Computed values

DFT-r2SCAN gives Heusler DyPd2Sn an average atomic basin volume of dysprosium from Bader analysis of 15.1 Å^3, an average atomic basin volume of palladium from Bader analysis of 20.2 Å^3 and an average atomic basin volume of tin from Bader analysis of 20.9 Å^3.

DFT-r2SCAN gives Sr6ZnNb2O12 [C2/m] a conduction-band effective mass of 1.10 m0.

DFT-r2SCAN predicts that tetragonal PrVO4 [I4_1/amd, tetragonal] has a m* of holes parallel to the (001) plane of 3.4 m0 and a hole effective mass along c of 7.1 m0.

DFT-r2SCAN gives NdNi4Si [Cmmm] a ratio of absorption cross-section to particle volume for a small sphere suspended in water at wavelengths of 400 to 700 nm of 20 μm²/μm³ and a ratio of absorption cross-section to particle volume for a small sphere suspended in water at wavelengths of 700 to 1350 nm of 4.1 μm²/μm³.

r2SCAN+rVV10 gives the 121Sb Mössbauer parameters of monoclinic CsRbSb2Se4 [C2, monoclinic] a ⟨δ⟩ relative to InSb of -4.05 mm/s.

DFT-r2SCAN gives TiNiAs2 [Pnma] a Ti 3d PDOS per atom integrated over occupied states of 3.0, an occupied Ti 3d band centre relative to EF of -2.13 eV, a Ni 3d PDOS per atom integrated over occupied states of 8.9, an occupied Ni 3d band centre relative to EF of -2.25 eV, an As 4s PDOS per atom integrated over occupied states of 1.6 and an occupied As 4s band centre relative to EF of -11.59 eV.

DFT-r2SCAN gives orthorhombic Ca5PtAu2 [Pbam, orthorhombic] a DOS at EF with SOC of 0.49 per eV per atom.

DFT-HSE06 gives orthorhombic Sr2YInTe5 [Cmc2_1, orthorhombic] a calculated band gap of 1.6 eV.

r2SCAN+rVV10 predicts that monoclinic C16H12O2S2 [P2_1/c, monoclinic] has a hole effective mass mh* at 4° from [100] of 5.1 m0, a b-axis hole effective mass of 6.0 m0 and a hole effective mass at 4 degrees from the direction perpendicular to the ab plane of 8.4 m0.

r2SCAN shifted to the HSE06 gap with spin–orbit coupling gives monoclinic LiSrNpO5 [C2/c, monoclinic] a real part of the refractive index at 589 nm with the electric field 42° off the a axis of 2.04, an index of refraction for b-polarized light (589 nm) of 2.04 and an index of refraction at 589 nm for light polarized 16° from the c-axis of 2.07.

DFT-r2SCAN gives CeBiSe2F2 [R-3m] a formation enthalpy of -2.4 eV atom⁻¹.

DFT-r2SCAN predicts that Mg3Ni2Si [Fd-3m] has an abs(CQ) for Ni of 13.7 MHz, a highest-frequency Ni NQR line of 6.87 MHz, an EFG tensor eigenvalue Vzz for Si of -3.47 ×10²¹ V/m² and an asymmetry parameter of the electric field gradient at Si of 0.00.

DFT-r2SCAN predicts that MoRh2B4 [Immm] has a density of electronic states at εF of 0.25 per eV per atom.

DFT-r2SCAN gives Y2Ru2Sn [Immm] a L* value of 77, a redness (a*) of 1, a b* value of 3 and a C*ab of 3.

r2SCAN+U gives rhombohedral Ag2MnPdCl6 [R3, rhombohedral] an effective density of states in the valence band at 300 K of 2.1e+20 cm⁻³, a splitting between the top valence band and the next same-spin band of 0.00 eV and an absolute energy difference between the majority- and minority-spin VBMs of 0.12 eV.

DFT-r2SCAN gives LiRuAs [P4/nmm] a calculated band gap of 0.0 eV.

DFT-r2SCAN predicts that orthorhombic Ca5Ge2P [Pbam, orthorhombic] has a PDOS(EF) of calcium 3d orbitals per eV per atom of Ca of 0.072, a PDOS(EF) of germanium 4s orbitals per eV per atom of Ge of 0.006, a PDOS(EF) of germanium 4p orbitals per eV per atom of Ge of 0.33 and a PDOS(EF) of phosphorus 3p orbitals per eV per atom of P of 0.011.

DFT-r2SCAN gives orthorhombic BiMg2O2(PO4) [Pnma, orthorhombic] an average atomic basin volume of bismuth from Bader analysis of 20.0 Å^3, an average atomic basin volume of magnesium from Bader analysis of 5.0 Å^3, an average atomic basin volume of phosphorus from Bader analysis of 2.7 Å^3 and an average atomic basin volume of oxygen from Bader analysis of 15.0 Å^3.

r2SCAN+U gives trigonal InPu2Br6 [P-31m, trigonal] a magnitude of the Pu spin magnetic moment with spin-orbit coupling of 5.04 μB and a total spin mag. moment incl. SO coupling of 10.72 μB per formula unit.

DFT-r2SCAN predicts that orthorhombic HfTaIr [Pmmn, orthorhombic] has a ratio of absorption cross-section to particle volume for a small sphere suspended in water at wavelengths of 400 to 700 nm of 14 μm²/μm³ and a ratio of absorption cross-section to particle volume for a small sphere suspended in water at wavelengths of 700 to 1350 nm of 4.1 μm²/μm³.

r2SCAN+rVV10 predicts that monoclinic (NH4)3P3O6N3H3·H2O [P2_1, monoclinic] has an energy above the convex hull of 14 meV per atom, a cohesive energy (E_coh) of 4.01 eV atom⁻¹ and a density of 1.81 g/cm³.

DFT-r2SCAN predicts that hexagonal ScAu4Zn6 [P-6m2, hexagonal] has an average Sc Bader charge of 1.67 e, an average Au Bader charge of -1.06 e and an average Zn Bader charge of 0.43 e.

r2SCAN+rVV10 gives MnAuTe4 [P2/m] a calculated band gap of 0.0 eV.

DFT-r2SCAN gives La2Cu4Zn3Ga [P-4m2] a density of 7.29 g/cm³.

r2SCAN+U predicts that BaCoP2O7 [P-1] has a stiffness coefficient c44 of 32.0 GPa, a stiffness coefficient c55 of 28.1 GPa, a stiffness coefficient c66 of 26.7 GPa, a stiffness coefficient c14 of -2.7 GPa, a stiffness coefficient c15 of 2.5 GPa and a stiffness coefficient c16 of 8.1 GPa.

DFT-r2SCAN predicts that tetragonal MnPdAu2 [I-4m2, tetragonal] has a magnetic moment on the manganese atom of 4.28 μB and a magnetic moment on the palladium atom of 0.13 μB.

DFT-r2SCAN gives tetragonal BeZnSn2As4 [I-42m, tetragonal] an As 4s-band center vs. VBM (occupied states) of -10.93 eV, an As 4p PDOS per atom integrated over occupied states of 3.8 and an As 4p-band center vs. VBM (occupied states) of -2.86 eV.

DFT-r2SCAN gives hexagonal BaCaAg4 [P6/mmm, hexagonal] a spectral width of the hyperbolic regime of 0.00 eV and a mean imaginary dielectric constant ε₂ due to interband transitions at wavelengths of 800 to 2500 nm of 25.

DFT-r2SCAN predicts that tetragonal HoTiGe [P4/nmm, tetragonal] has a Ho 5d PDOS per atom integrated over occupied states of 2.1, an occupied Ho 5d band centre relative to EF of -1.92 eV, a Ti 3d PDOS per atom integrated over occupied states of 2.9, an occupied Ti 3d band centre relative to EF of -1.35 eV, a Ge 4s PDOS per atom integrated over occupied states of 1.3 and an occupied Ge 4s band centre relative to EF of -8.65 eV.

DFT-r2SCAN predicts that Ta4AlC2As [P-6m2] has a DOS at EF with SOC of 0.34 per eV per atom.

DFT-r2SCAN predicts that Pt7CuBi2Sb2 [I4/mmm] has an EFG tensor eigenvalue Vzz for Cu of -0.37 ×10²¹ V/m², an asymmetry parameter of the electric field gradient at Cu of 0.00, an abs(CQ) for Cu of 1.99 MHz, a highest-frequency Cu NQR line of 0.993 MHz, an EFG tensor eigenvalue Vzz for Bi of -12.8 ×10²¹ V/m² and an asymmetry parameter of the electric field gradient at Bi of 0.00.

DFT-r2SCAN gives tetragonal Ca2In8Bi [P4/mmm, tetragonal] a L* value of 90, a redness (a*) of -1, a b* value of 1 and a C*ab of 1.